Computed values

## TlMgBiBr6 (P312, #149)
HLE17 results
remark: doubtful
mean electron mass: 1.22 m_e

## ordered Na0.8Cs0.2I (Immm, #71)
r²SCAN+D4 results
mean electron mass: 0.32 m_e

## Al5P2SbAs2 (C2)
rMGGAC results
remark: doubtful
mean electron mass: 0.33 m_e

## KZn2BS3Cl2 (R32, #155)
DFT-PBEsol results
mean electron mass: 2.18 m_e

## NaRa2O6I (Fm-3m, #225)
r²SCAN+D3(BJ) results
mean electron mass: 0.46 m_e

## SbAlSe3 (R3m)
r²SCAN+D3(BJ) results
mean electron mass: 0.30 m_e

## ScAl4Sb4P (I-4, #82)
DFT-PBEsol results
remark: doubtful
mean electron mass: 0.61 m_e

## AlFBrI (R3m)
r²SCAN+D3(BJ) results
mean electron mass: 0.90 m_e

## Na3Li2InO4 (C2)
WC results
mean electron mass: 0.38 m_e

## NaSbO2 (C2/c)
DFT-PBEsol results
mean electron mass: 0.40 m_e

## Ga3AlBAs5 (Imm2, #44)
TASK results
mean electron mass: 0.18 m_e

## ordered Cs1.5Li1.5Sb (R-3m, #166)
DFT (r2SCAN) results
mean electron mass: 0.22 m_e

## MgCdZn2O4 (Cmmm, #65)
DFT (r2SCAN) results
mean electron mass: 0.22 m_e

## BaCaOsO6 (P3, #143)
r²SCAN+D3(BJ)-ATM results
mean electron mass: 1.38 m_e

## Pb3SeO4I2 (Amm2, #38)
DFT (r2SCAN) results
remark: doubtful: two programs disagree under PBEsol
mean electron mass: 0.52 m_e

## ordered AlP0.25As0.75 (P-4m2, #115)
DFT (r2SCAN) results
mean electron mass: 0.31 m_e

## K2Li4PSb (Pmm2)
mBJ results
mean electron mass: 0.39 m_e

## Rb5AgSOTe (P4mm)
mBEEF results
mean electron mass: 0.50 m_e

## KCd2InTe3Se (Cm, #8)
DFT (r2SCAN) results
mean electron mass: 0.14 m_e

## CsKScBiSe4 (P2/m, #10)
DFT-PBEsol results
remark: doubtful
mean electron mass: 0.37 m_e

## LaCoH6 (R-3m, #166)
DFT-PBEsol results
mean electron mass: 0.70 m_e

## Y2SiMoO8 (I-4)
DFT (LDA) results
mean electron mass: 2.55 m_e

## Zn2PbO4 (Fd-3m, #227)
HSE12 results
mean electron mass: 0.19 m_e

## Al3PAsSb (Cm)
hybrid DFT (HSE06) results
remark: doubtful
mean electron mass: 0.33 m_e